First-principles data

Within MS-B86bl, NbCs2Br6 (C2/m) (remark: doubtful: it includes the strain energy of another functional's geometry) is found to have a formation energy from the elements of -1.32 eV per atom.